HfZrO4 [P-1], interstitial Pd, an ordered alloy, in the growth that favours it most, with chemical potentials relative to the elements of 0 eV for Pd | r2SCAN with HSE06 band edges (remark: a lower state may be missing; not checked against measurements) | formation energy with Fermi level in mid gap: 3.45 eV
elementary step *CH₃CH(CH₃)OH → *CH₃C(CH₃)OH + *H on Ir(111) in the presence of 1.9 adsorbed MeCp per nm², 1.61 nm² cell | harmonic transition-state theory on rev-vdW-DF2 (remark: this method missed its lab check on clean surfaces' barriers; any barrier to entering the layer is left out; may be too fast, as any rise to the separated fragments isn't counted) | log10 of the reaction probability per collision from the gas (300 °C, if the layer doesn't block it): -3.7
Ga₂O₃ in the amorphous state, O atom (bonded to 4 Ga at 1.86 to 2.34 Å), defect-free, quenched sample 5 | r2SCAN with semicore states (remark: such values missed their lab check; a learned potential made the glass) | quadrupole coupling C_Q of ¹⁷O: -2.59 MHz
elementary step Ru(dmpd)2* → Ru(CH₃C(CH)CHC(CH₂)CH₃)(dmpd)* + H* on NH-precovered Ru(0001) (7.5 NH/nm²), 1.59 nm² cell, dmpd: 2,4-dimethylpentadienyl | harmonic transition-state theory on RPBE//rev-vdW-DF2 (remark: the layer has a lower arrangement that the search missed; may be too fast, as any rise to the separated fragments isn't counted; the reactant is unbound in this method, so this means little) | log10 of the forward rate constant in s⁻¹ (200 °C): -5.7 | log10 of the forward rate constant in s⁻¹ (300 °C): -2.5 | log10 of the forward rate constant in s⁻¹ (400 °C): -0.2
3C-SiC, silicon-site vacancy next to a boron-for-silicon substitution, 3C polytype, charge -1, spin 1, about Cs symmetry | PBEsol on HSE06 geometries (remark: such values missed their lab check; the ground state is unsure; may be spin-contaminated; not corrected for spin contamination; values under 150 MHz may be the supercell's) | zero-field splitting D (spin-spin part only): 2743 MHz | size of the zero-field splitting E (spin-spin part only): 60 MHz
bare Ge(111), with adatoms and rest atoms (2×2), recoil ejection of Ge from the surface, kick along the outward normal to the Ge atom, which has 4 Ge-Ge bonds to the surface and is outermost, 1.66 nm² cell at 0 K, one trajectory after a recoil of 5.939 eV | r2SCAN molecular dynamics | force pulling the Ge back (at 14.58 fs): 2.60 eV/Å | force pulling the Ge back (at 27.55 fs): 2.68 eV/Å | force pulling the Ge back (at 46.01 fs): 2.16 eV/Å | force pulling the Ge back (at 69.19 fs): 1.48 eV/Å | force pulling the Ge back (at 93.47 fs): 1.04 eV/Å | force pulling the Ge back (at 128.84 fs): 0.40 eV/Å
vacancy-compensated Lu-doped Pca2₁ Hf₀.₅Zr₀.₅O₂, Lu on 6.25% of cation sites and vacancies on 1.56% of O sites, (111) film at 0% biaxial strain, one quasi-random Hf15Zr15Lu2O63 cell, uniform polarization reversal with the polar and spacer layers swapping roles | HSE06 on r2SCAN+rVV10 geometries | calculated band gap (at the transition state): 5.3 eV
amorphous oxide of Ga and Zn in the atomic ratio 1:2, O atom (bonded to 1 Ga and 2 Zn at 1.85 to 2.00 Å), defect-free, quenched sample 7 | LAK on r2SCAN geometries (remark: such values missed their lab check; a learned potential made the glass) | quadrupole coupling C_Q of ¹⁷O: 4.03 MHz
reaction of HF with SiF₃–Ge(GeH₃)₃ (model compound for SiGe) that cleaves the Si–Ge linkage in aqueous solution, 3 further explicit waters, etchant at 1 mol/L, associative path | PBE0-D3(BJ)/SMD//B3LYP-D4 (remark: this method missed its lab check; the change with temperature is unreliable; B3LYP-D4 and ωB97M-V disagree, so the saddle may be misplaced; a lower path may exist; ωB97M-V's barriers for Ge and SiGe are far above those from measured etch rates) | log10 of the Eyring rate per bond in s⁻¹ (80 °C, 1 mol/L of etchant): 0.2
RhAl [Pm3̄m, cubic], manganese diffusing by the vacancy mechanism, on Al's site, paired with a vacancy of Al | r²SCAN | Bader charge of Mn (at the transition state): 0.87 e | magnetic moment of Mn (at the transition state): 4.13 μB | relaxation volume (at the transition state): 2.9 Å³ | shortest Mn-Rh distance (at the transition state): 2.37 Å
zircon (ZrSiO₄), calcium-for-silicon substitution, with the pure elements as reservoirs | r2SCAN with HSE06 band edges (remark: not converged with the cell's size; not checked against measurements) | formation energy with Fermi level in mid gap: 5.40 eV | most stable charge with Fermi level in mid gap: -2 e
reaction Al(C2H5)(Cp)* → Al(C2H5)* + (Cp)* on Al/Sc-terminated Al3Sc(111) | harmonic transition-state theory on rev-vdW-DF2 (remark: this method missed its lab check on barriers) | log10 of the forward rate constant in s⁻¹ (200 °C): 10.5 | log10 of the forward rate constant in s⁻¹ (300 °C): 10.8 | log10 of the forward rate constant in s⁻¹ (400 °C): 11.1 | log10 of the backward rate constant in s⁻¹ (300 °C, per site at unit coverages): 3.3
MgZn₇Se₈ [F4̄3m, cubic], antimony-for-magnesium substitution, an ordered alloy, in the growth that favours it most, with chemical potentials relative to the elements of 0 eV for Sb and -2.46 eV for Mg | r2SCAN with HSE06 band edges (remark: not checked against measurements) | formation energy with Fermi level at valence band top (charge +2): -0.26 eV | formation energy with Fermi level at valence band top (charge +1): 0.26 eV | formation energy with Fermi level at valence band top (charge 0): 2.26 eV | formation energy with Fermi level at valence band top (charge -1): 4.79 eV | formation energy with Fermi level in mid gap: 1.51 eV
gaseous SnEt2Cl2, name: dichlorodiethyltin | G0W0@ωB97X-D3(BJ)//ωB97X-D3(BJ) | binding energy of occupied level 1 (counted from the highest, with levels of like energy grouped): 10.2 eV
amorphous In-Ga-Zn-O (In:Ga:Zn = 1:3:6), Zn atom (with a share of the trapped electrons; neighbours O at 1.96, 2.00 and 2.17 Å; nearest metal Zn at 2.57 Å; 1.63 Å from the defect) at an O vacancy (charge 0; the missing O was bonded to 4 Zn; nearest metals Zn at 1.6 Å, Zn at 1.8 Å, Zn at 1.9 Å, Zn at 2.6 Å and Ga at 3.5 Å) | r2SCAN ΔSCF (remark: not checked against measurements; a learned potential made the glass) | core-level Zn 2p binding-energy shift (relative to its element's mean in the defect-free film): -0.03 eV
amorphous HfO₂ on an amorphous InGaZn₄O₇ substrate, O vacancy with added N (charge +1; 0.2 Å into the amorphous HfO2 from the interface; nearest its centre are N at 0.0 Å, O at 1.5 Å and Ga at 1.9 Å) in a stack | PBEsol on HSE06 geometries (remark: atoms' shifts narrowly missed their lab check; one small model of the interface) | initial-state O 1s binding-energy shift caused by the defect (one atom 1.5 Å from the defect's centre): 2.40 eV | initial-state Ga 2p binding-energy shift caused by the defect (one atom 1.9 Å from the defect's centre): 0.16 eV | initial-state Zn 2p binding-energy shift caused by the defect (one atom 2.1 Å from the defect's centre): 0.33 eV | initial-state Hf 4f binding-energy shift caused by the defect (one atom 2.3 Å from the defect's centre): 0.18 eV | initial-state O 1s binding-energy shift caused by the defect (one atom 2.8 Å from the defect's centre): 0.28 eV | initial-state Hf 4f binding-energy shift caused by the defect (one atom 2.9 Å from the defect's centre): 0.50 eV
h-BN, boron antisite on the nitrogen site, at the measured lattice, charge +1, spin 1/2, about C1 symmetry, nucleus: B with 2 N at 1.44 to 1.45 Å and 1 B at 1.69 Å, 1.69 Å from the atom with the most spin | r2SCAN on HSE06 geometries (remark: the state is in doubt) | quadrupole coupling eQVzz/h of ¹¹B: 4.44 MHz | net spin on the atom (in its Voronoi cell): 0.008 electrons
Cu at the Σ11 (113)[1-10] symmetric tilt grain boundary in bcc Mo, substituting on the most compressed Mo site, one solute atom per 0.99 nm² | r²SCAN (remark: this method missed its lab check) | segregation energy from a substitutional site in bulk Mo (negative if bound): -1.09 eV
the reaction SiHCl3* → SiHCl2* + Cl* on Si-terminated NbSi2(10-12) precovered with 7.8 CH3 per nm², 1.53 nm² cell | harmonic transition-state theory on RPBE//rev-vdW-DF2 (remark: the surface itself rearranges; the barrier may be too high, as the path starts above the reactants' lowest state; the layer rearranges into a higher form than its reference, and a lower one may exist; may include a further rebuilding of the surface; the barrier may be too low, as DFT didn't follow the whole path; the reactant is unbound in this method, so this means little) | log10 of the forward rate constant in s⁻¹ (200 °C): -18.2 | log10 of the forward rate constant in s⁻¹ (300 °C): -12.8 | log10 of the forward rate constant in s⁻¹ (400 °C): -9.0
the reaction CHNH2* → NH2* + CH* on Sc/Si-terminated ScSi(010) (axes c < a < b) | optB88-vdW//rev-vdW-DF2 (remark: the same calculation in rev-vdW-DF2 missed its lab check) | activation barrier from the adsorbed reactant: 0.53 eV
aqueous-phase H₂O₂/NH₃ oxidation of the Si–Si bond in a SiH(OH)₂-SiH₃ cluster representing silicon, 3 further explicit waters, etchant at 1 mol/L, its parts already together, multistep oxidation | r2SCAN-D4/SMD//B3LYP-D4 (remark: this method missed its lab check) | Gibbs energy of the reactant complex relative to the separated reactants (25 °C): 6.6 kJ/mol | Gibbs energy of the first transition state relative to the separated reactants (Si-O forms, 25 °C): 34.6 kJ/mol | Gibbs energy of the intermediate relative to the separated reactants (adduct, 25 °C): 20.8 kJ/mol | Gibbs energy of the second transition state relative to the separated reactants (Si-O forms, Si-Si breaks, O-O breaks and 2 H transfers, 25 °C): 8.7 kJ/mol | Gibbs energy of the product complex relative to the separated reactants (25 °C): -534.6 kJ/mol
Ta₂C [P3̄m1, trigonal], rhodium-for-carbon substitution | optB86b-vdW on r2SCAN geometries (remark: not checked against measurements) | solution energy (against bulk Rh and diamond): 6.25 eV
Br-doped 2H-WSe₂ (P63/mmc) with 1.56% of Se sites substituted (5.0×10²⁰ cm⁻³), bulk layered crystal, periodic array of neutral dopants, at the undoped r2SCAN+rVV10 lattice, no spin-orbit coupling | r2SCAN on r2SCAN+rVV10 geometries (remark: not checked against measurements) | Fermi level above the conduction band edge (undoped host with as many electrons in rigid bands): 0.132 eV | density of states at the Fermi level (undoped host with as many electrons in rigid bands): 6e+21 per eV per cm³
amorphous In-Ga-Zn-O (In:Ga:Zn = 4:1:1), O atom (neighbours Ga at 1.83 Å (which has 2 O), In at 2.07 Å (5 O), In at 2.08 Å (5 O); 2.58 Å from the defect) at an O vacancy holding one H (charge 0; as H on metal; the missing O was bonded to 3 In; nearest metals Ga at 2.0 Å, In at 2.3 Å, In at 2.3 Å, In at 2.6 Å and In at 3.7 Å) | LAK on r2SCAN geometries (remark: not checked against measurements; a learned potential made the glass; the structure isn't a minimum in HSE06; it may ionize in a larger cell; this form is never the stable one in HSE06) | isotropic ¹⁷O hyperfine coupling: -28.6 MHz | principal ¹⁷O hyperfine value (smallest in size): -16.1 MHz | principal ¹⁷O hyperfine value (middle in size): -16.6 MHz | principal ¹⁷O hyperfine value (largest in size): -53.1 MHz
sapphire (Al₂O₃), rhodium interstitial defect, charge +2, spin 1/2, about Ci symmetry, nucleus: Rh with 6 O at 2.01 to 2.16 Å and 2 Al at 2.27 to 2.28 Å, part of the defect and with the most spin | PBEsol on HSE06 geometries (remark: transition-metal guests' couplings missed their lab check; the orbital term is left out, and may be large) | isotropic ¹⁰³Rh hyperfine coupling a: 19.2 MHz | axial ¹⁰³Rh hyperfine coupling b (A∥ = a + 2b): -24.3 MHz
bare θ-TaN(0001), ending in Ta, surface Ta atom (bonded to 3 N, and to 2 Cl of the adsorbate; level with the adsorbate-free surface's top heavy atom) beside reacted MoO2Cl2 (split into ClMo (on Ta), 2 × O (on Ta) and Cl (on Ta)), coverage 1.12 per nm² | PBEsol ΔSCF on r2SCAN+rVV10 geometries (remark: its lab check passed, but had no case like this; the surface is metastable, as it has a lower form; other products may be lower) | core-level Ta 4f7/2 binding-energy shift (relative to the substrate's own line): -0.30 eV
TiB₂ [P6/mmm, hexagonal], AlB2-type structure, in tension along [0001], other stresses relaxed | r²SCAN | distance between the Ti-B neighbours that the load stretches most (at 0% tensile strain): 2.376 Å | distance between the Ti-B neighbours that the load stretches most (at 1% tensile strain): 2.385 Å | distance between the Ti-B neighbours that the load stretches most (at 2.5% tensile strain): 2.400 Å | distance between the Ti-B neighbours that the load stretches most (at 5% tensile strain): 2.424 Å | distance between the Ti-B neighbours that the load stretches most (at 7.5% tensile strain): 2.450 Å | distance between the Ti-B neighbours that the load stretches most (at 10% tensile strain): 2.476 Å
HfO2 [Pca21], vacancy of O next to interstitial H, charge -3, at a 3-fold site of O, C1 symmetry, local vibrational mode: the 2nd highest of 3 | r²SCAN (remark: the structure may be metastable in r2SCAN) | harmonic wavenumber: 1195 cm-1 | harmonic wavenumber (D in place of the defect's H): 874 cm-1
surface reaction RuCl₂* + H* ⟶ RuCl* + HCl* on the Al/Ru-terminated RuAl(110) slab | rev-vdW-DF2 (remark: this method missed its lab check; the barrier may be too low, as DFT didn't follow the whole path; the saddle is mainly another motion than the bond's breaking) | activation barrier from the separately adsorbed reactants: 2.08 eV
amorphous In-Ga-Zn-O (In:Ga:Zn = 2:3:1), In atom (bonded to 6 O; 3.80 Å from the defect) at an O vacancy holding one H (charge +1; as H on metal; the missing O was bonded to 2 In and 2 Ga; nearest metals Ga at 1.9 Å, In at 2.3 Å, Ga at 2.5 Å, In at 2.8 Å and Ga at 3.6 Å) | r²SCAN (remark: not checked against measurements; a learned potential made the glass; without the cell's charged background, about 0.2 eV higher per unit of positive charge; with the core hole its sign may differ) | initial-state In 1s binding-energy shift (relative to its element's mean in the defect-free film): -0.05 eV | initial-state In 1s binding-energy shift (relative to the same atom without the defect): 0.02 eV
amorphous In-Zn oxide (In:Zn = 1:2), O atom (bonded to 2 In and 2 Zn; 3.41 Å from the defect) at interstitial H (charge +1; as a hydroxyl; nearest metals Zn at 2.5 Å, Zn at 2.5 Å, Zn at 2.7 Å, Zn at 2.7 Å and In at 2.8 Å) | HSE06 on r2SCAN geometries (remark: such values missed their lab check; a learned potential made the glass) | quadrupole coupling C_Q of ¹⁷O: -3.52 MHz
α-AlF3(01-12) at its sixfold site, reaction Al(NH3)2* + 3 F* → Al vacancy + AlF3(NH3)2(g) at a top Al atom (originally bonded to 6 F), 1.92 nm² cell | ωB97M-V//r2SCAN+rVV10 (remark: not checked against measurements; a state may be metastable) | desorption energy of the etch product: 4.60 eV